Computed values

Compound, System, Functional, Remark, Total energy change on polarization reversal with the dopant configuration frozen [meV per formula unit], Psp (half the switching charge along c) [μC/cm2]
"polar orthorhombic (Pca21) HfO2 with Ce on 6.25% of the cation sites, with the dopants filling adjacent cation planes in turn, normal to the polar phase's b axis", "stress-free, Hf30Ce2O64 cell, uniform polarization reversal with the polar and spacer layers swapping roles", PBEsol, not checked against measurements, -0.1, 52.0
"polar orthorhombic (Pca21) HfO2 with La on 3.12% of the cation sites, Gd on 3.12% of the cation sites and compensating vacancies on 1.56% of the O sites", "stress-free, one quasi-random Hf30LaGdO63 cell, uniform polarization reversal with the polar and spacer layers swapping roles", LDA, not checked against measurements, 21.1, 51.0
polar orthorhombic (Pca21) HfO2 with Al on 6.25% of the cation sites and compensating vacancies on 1.56% of the O sites, "(001) film at 0% biaxial strain, one quasi-random Hf30Al2O63 cell, uniform polarization reversal through the tetragonal structure", PBEsol, not checked against measurements; the tetragonal structure is distorted, 34.9, 45.8